Calculated properties

crystal; symmetry; functional; remark; result
Zn2(NH2)F3; Amm2; r2SCAN+rVV10; -; "self-trapping energy of the hole polaron 0.74 eV; ε_STH − ε_VBM 1.85 eV"
Zn(NH2)F; P2_12_12_1; r2SCAN; -; "self-trapping energy of the hole polaron 1.03 eV; ε_STH − ε_VBM 3.65 eV"
CaAs2O6; C2/c; r2SCAN; -; "self-trapping energy of the hole polaron 1.04 eV; ε_STH − ε_VBM 2.66 eV; depth of the self-trapped hole level on O 2.66 eV"
cubic barium zirconate; -; r2SCAN; -; "self-trapping energy of the hole polaron 0.35 eV; ε_STH − ε_VBM 1.35 eV"
LiLa4AlO8; Cmmm; r2SCAN; -; "self-trapping energy of the hole polaron 0.48 eV; ε_STH − ε_VBM 1.66 eV"
trigonal yttrium oxysulfide; -; r2SCAN; no self-trapped carrier was found; self-trapping energy of the hole polaron 0.00 eV
CaHf(BO3)2; R-3; r2SCAN; -; "self-trapping energy of the hole polaron 0.83 eV; ε_STH − ε_VBM 2.23 eV"
downeyite (selenium dioxide); -; r2SCAN+rVV10; -; "self-trapping energy of the hole polaron 0.39 eV; ε_STH − ε_VBM 1.60 eV"
thallium tungstate (Tl2WO4); C2; r2SCAN; -; "self-trapping energy of the hole polaron 0.76 eV; ε_STH − ε_VBM 2.17 eV"
cesium tetrachloromercurate (Cs2HgCl4); Pnma; r2SCAN+rVV10; -; "self-trapping energy of the hole polaron 1.06 eV; ε_STH − ε_VBM 3.15 eV"
Ca11CdO12; P4/mmm; r2SCAN; -; "self-trapping energy of the hole polaron 0.20 eV; ε_STH − ε_VBM 0.70 eV"
CuB3O5; P2_12_12_1; r2SCAN; -; "self-trapping energy of the hole polaron 0.70 eV; ε_STH − ε_VBM 1.50 eV"
orthorhombic lanthanum yttrium oxide; Pnma; r2SCAN; -; "self-trapping energy of the hole polaron 0.53 eV; ε_STH − ε_VBM 1.94 eV"
ZnBe2S3; Cmc2_1; r2SCAN; no self-trapped carrier was found; self-trapping energy of the hole polaron 0.00 eV
Ba(OH)I; Pnma; r2SCAN+rVV10; -; "self-trapping energy of the hole polaron 0.56 eV; ε_STH − ε_VBM 1.69 eV"
reidite (ZrSiO4); I41/a; r2SCAN; -; "self-trapping energy of the hole polaron 0.44 eV; ε_STH − ε_VBM 1.46 eV"